compound & space group & theory & mass density [g cm⁻³] & average nearest-neighbor distance ⟨d$_{NN}$⟩ [angstrom] & a-axis lattice constant [angstrom] & unit-cell edge length c [angstrom] & average nearest-neighbor distance at the 4-coordinate Y site [angstrom] \\
\hline
GaY$_{2}$Sc$_{3}$N$_{6}$ & P-6m2 & r²SCAN & 4.477 & 2.137 & 3.825 & 13.65 & 2.249 \\